First-principles data

Compound, System, Theory, Remark, ΔG°(25 °C) [kJ/mol]
"aqueous conversion of [Cu(C2O4)2]³⁻ (distorted T-shaped, singlet, ligand bound by 3 carboxyl O) to [Cu(C2O4)2]³⁻ (tetrahedral, singlet, ligand bound by 4 carboxyl O)", "ligand, in any protonation state: oxalate", PBE0-D3(BJ)/SMD//B3LYP-D4 with no outer waters, not checked against measurements, 2.2
"aqueous conversion of [Cu(SO4)(H2O)3]⁻ (roughly tetrahedral, singlet, ligand bound by 1 sulfuryl O) to [Cu(SO4)(H2O)2]⁻ (T-shaped, singlet, ligand bound by 1 sulfuryl O)", "balanced by liquid water; ligand, in any protonation state: sulfate", PBE0-D3(BJ)/SMD//B3LYP-D4 with no outer waters, not checked against measurements, -4.3